Simulation summary

Al5As3SeS2 (Pmc21) / r2SCAN+rVV10 / magnetization M: 0.00 Bohr magnetons per atom
Ru2Ir3B3 (P63/mmc) / r2SCAN (remark: the magnetic order is undecided) / magnetization M: 0.00 Bohr magnetons per atom
Cu2NiCoTe8 (P-3m1) / r2SCAN+rVV10 / magnetization M: 0.00 Bohr magnetons per atom
Mn2Co2CuSb2 (P-4m2) / r2SCAN (remark: the magnetic order is undecided) / magnetization M: 0.00 Bohr magnetons per atom